DFT results

SCAN run on LaIr2B2 (space group #70) finished: D_calc = 11.98 g cm⁻³, density of states at the Fermi energy = 0.39 per eV per atom
hybrid DFT (HSE06) run on YbTa2O6 (space group #62) finished: calculated E_gap = 0.9 eV
DFT (r2SCAN) run on K2TaWO6 (space group #225) finished: photon-energy span of the optically clear window above the lowest-lying plasmon mode = 2.01 eV, width of the hyperbolic energy window = 0.00 eV, chroma √(a*² + b*²) = 40, lightness in CIE L*a*b* colour space = 19, CIELAB red–green component = 34, CIELAB yellow-blue coordinate b* = -22
r2SCAN+U run on Hf3V4O16 (space group #2), no spin finished: D_calc = 6.48 g cm⁻³